DFT results

Within a dielectric-dependent hybrid + SOC, the NaSbO3/PbTiO3 interface, coherently strained to (001)-oriented NaSbO3 (remark: this method failed a lab check: barrier for electrons) is found to have a conduction band discontinuity ΔE_c (positive if higher in PbTiO3) of 0.749 eV.

the Si0.9375Ge0.0625/Si0.8125Ge0.1875 interface, coherently strained to (001)-oriented Si0.75Ge0.25 was studied in HSE06 + SOC, where its conduction band discontinuity ΔE_c (positive if higher in Si0.8125Ge0.1875) equals 0.0984 eV, its valence band discontinuity ΔE_v (positive if higher in Si0.9375Ge0.0625) equals -0.0691 eV, its calculated E_g(Si0.9375Ge0.0625) equals 0.978 eV and its calculated E_g(Si0.8125Ge0.1875) equals 1.01 eV.

the In0.25Ga0.75As0.75Sb0.25/In0.125Ga0.875As0.6875Sb0.3125 interface, coherently strained to (001)-oriented InP was studied in HSE06 + SOC, where its conduction band discontinuity ΔE_c (positive if higher in In0.125Ga0.875As0.6875Sb0.3125) equals 0.0950 eV, its valence band discontinuity ΔE_v (positive if higher in In0.25Ga0.75As0.75Sb0.25) equals -0.0374 eV, its calculated E_g(In0.25Ga0.75As0.75Sb0.25) equals 0.534 eV and its calculated E_g(In0.125Ga0.875As0.6875Sb0.3125) equals 0.592 eV.

the Ge/Si interface, coherently strained to (110)-oriented Si0.75Ge0.25 was studied in HSE06 + SOC, where its conduction band discontinuity ΔE_c (positive if higher in Si) equals -0.338 eV, its valence band discontinuity ΔE_v (positive if higher in Ge) equals 0.958 eV, its calculated E_g(Ge) equals 0.432 eV and its calculated E_g(Si) equals 1.05 eV. In experiments on the interface of Ge with Si, the conduction band offset is 0.16 eV (Si's edge is the higher, average over several interfaces, amorphous or crystalline overlayers, photoemission). In experiments on the interface of Si with Ge, the valence band offset is 0.228 eV (in size, 298 K, n-Ge on p-Si heterojunction, capacitance-voltage).

Within HSE06 + SOC, the In0.1875Al0.8125As0.8125Sb0.1875/In0.1875Al0.8125As0.75Sb0.25 interface, coherently strained to (001)-oriented InP is found to have a conduction band discontinuity ΔE_c (positive if higher in In0.1875Al0.8125As0.75Sb0.25) of 0.0424 eV, a valence band discontinuity ΔE_v (positive if higher in In0.1875Al0.8125As0.8125Sb0.1875) of -0.101 eV, a calculated E_g(In0.1875Al0.8125As0.8125Sb0.1875) of 1.69 eV and a calculated E_g(In0.1875Al0.8125As0.75Sb0.25) of 1.63 eV.

Within HSE06 + SOC, InAs/In0.1875Al0.8125As0.375Sb0.625 on InP(001) is found to have a conduction band discontinuity ΔE_c (positive if higher in In0.1875Al0.8125As0.375Sb0.625) of 1.14 eV, a valence band discontinuity ΔE_v (positive if higher in InAs) of -0.123 eV, a calculated E_g(InAs) of 0.319 eV and a calculated E_g(In0.1875Al0.8125As0.375Sb0.625) of 1.33 eV.

the Al0.1875Ga0.8125N/GaN interface, coherently strained to (0001)-oriented AlN was studied in HSE06 + SOC, where its conduction band discontinuity ΔE_c (positive if higher in GaN) equals -0.215 eV, its calculated E_g(Al0.1875Ga0.8125N) equals 3.69 eV and its calculated E_g(GaN) equals 3.32 eV.

Within HSE06 + SOC, the GaSb/In0.5Al0.5As interface, coherently strained to (001)-oriented In0.55Ga0.45As is found to have a conduction band discontinuity ΔE_c (positive if higher in In0.5Al0.5As) of -0.370 eV, a valence band discontinuity ΔE_v (positive if higher in GaSb) of 1.14 eV, a calculated E_g(GaSb) of 0.650 eV and a calculated E_g(In0.5Al0.5As) of 1.42 eV.